Computed values

MS1 run on YScO2H2 (P-4m2, no. 115) finished: calculated bandgap = 3.63 eV
DFT (PBEsol) run on AgMnInS3 (P1, no. 1), biaxial ε∥ = -1%, (001) plane finished: maximum distance from S to its first-shell neighbors = 2.511 Å, lattice strain perpendicular to the (001) planes = 1.083 %
optPBE-vdW run on Si2Sb2Te5Se (P1, no. 1) finished: calculated bandgap = 0.55 eV
r2SCAN+rVV10 run on GeSb4STe6 (P-3m1, no. 164) (remark: without LO-TO splitting) finished: maximum zone-center phonon frequency (no LO-TO splitting) = 218 cm^-1
PET-MAD-S 1.6+D3(BJ) (machine-learned potential) run on KBeP (P-6m2) finished: B0 = 50 GPa
DFT (PBEsol) run on Mg2Pd3Zn (P4/mmm, no. 123) finished: density of states N(E) averaged over approximately EF ± 0.2 eV = 0.276 states/eV per atom, Voigt–Reuss–Hill shear modulus = 48.68 GPa, VRH Young's modulus = 128.7 GPa, second-order elastic constant C11 = 186.2 GPa, second-order elastic constant C12 = 74.85 GPa, second-order elastic constant C13 = 105.5 GPa
HISS run on Al6P2AsSb3 (P3m1), +1.5% biaxial strain in the (11-20) plane finished: calculated bandgap = 1.17 eV
r2SCAN50 run on Ag2InAlS2Se2 (P1, no. 1) finished: calculated bandgap = 4.60 eV
PET-MAD-S 1.6 (machine-learned potential) run on BaAu2GaGe (I-4m2, no. 119) finished: second-order elastic constant C44 = 31.68 GPa, ν (Hill average) = 0.331, aggregate compressional wave velocity VP = 3.190 km s⁻¹, polycrystalline shear wave velocity = 1.603 km s⁻¹, θD from the mean sound velocity = 187.8 K
r2SCAN+SOC run on Ta2NbRu (P4/mmm, no. 123) finished: mean atomic volume = 16.6 Å3/atom
DFT (LDA) run on Te4O4SeS3 (Cm, no. 8) finished: electron band mass = 0.27 m_e
hybrid DFT (HSE06) run on TiVGe (I4/mmm) finished: density of states N(E) averaged over approximately EF ± 0.2 eV = 0.428 states/eV per atom